Computed values

formula & symmetry & method & formation energy [eV/atom] \\
\hline
barium titanium ruthenium phosphide BaTiRuP$_{2}$ & I$\bar{4}$m2 & r²SCAN & -1.13 \\